Calculated properties

When S substituting for Te in TaPt2Se5Te in Cm (1 in 6) is calculated with rev-vdW-DF2 (remark: doubtful: it includes the strain energy of another functional's geometry), the energy of substitution is -1.16 eV.
When Pt on the In site in thortveitite-type In<sub>2</sub>Si<sub>2</sub>O<sub>7</sub> (1 in 6) is calculated with DFT-PBEsol, the energy of substitution is 4.99 eV.
When Nb on the Ni site in wolframite-type MoNiO<sub>4</sub> in P2/c, no. 13 (1 in 4) is calculated with DFT-PBEsol (remark: not the ground state), the energy of substitution is -4.38 eV.
When Ge substituting for Al (site 1 of 2) in AlH3 in Cmcm (1 in 18) is calculated with MACE-MPA-0+D3(BJ) (machine-learned potential), the energy of substitution is 2.03 eV.
When Ta on the Ca site in orthorhombic GaCaSrSi in Amm2, no. 38 (1 in 7) is calculated with r2SCAN+SOC (remark: doubtful: it includes the strain energy of another functional's geometry), the energy of substitution is 2.89 eV.
When Y on the Sc site in cubic Sc<sub>4</sub>C<sub>3</sub> in I-43d, no. 220 (1 in 32) is calculated with DFT-r2SCAN, the energy of substitution is 0.77 eV.
We ran DFT-PBEsol on Cu substituting for Pt in VWRhPt in Pmmm (1 in 8) and found that its energy of substitution is 1.55 eV.
When Ga substituting for Al in purple plague (AuAl2) in Fm-3m (1 in 16) is calculated with DFT (LDA) (remark: doubtful: it includes the strain energy of another functional's geometry), the energy of substitution is 0.36 eV.
We ran DFT-r2SCAN on Zn on the Al site (5-fold site) in orthorhombic Al<sub>2</sub>AgPdLa in Cmme, no. 67 (1 in 12) and found that its energy of substitution is 0.59 eV.
We ran r2SCAN+rVV10 on S on the Br site (next to 2 Mg and 1 Ni) in monoclinic NiMg<sub>2</sub>Br<sub>6</sub> in C2/m, no. 12 (1 in 18) and found that its energy of substitution is 2.17 eV.
When Rb substituting for Ba (site 1 of 2) in BaAlGe in P63/mmc (1 in 16) is calculated with optB88-vdW (remark: doubtful: it includes the strain energy of another functional's geometry), the energy of substitution is 1.25 eV.
We ran DFT-PBEsol on P substituting for S (site 1 of 8) in BeCdZn2S4 in Cm (1 in 16) (remark: doubtful) and found that its energy of substitution is 2.12 eV.